trigonal NaCrSe₂ (#164), 3 GPa by DSH -> largest local magnetic moment (spin contribution) 3.149 Bohr magnetons; vs measured: NaCrSe2 (R-3m) at ambient pressure: ordered moment 2.3 μB (for Cr, neutron diffraction)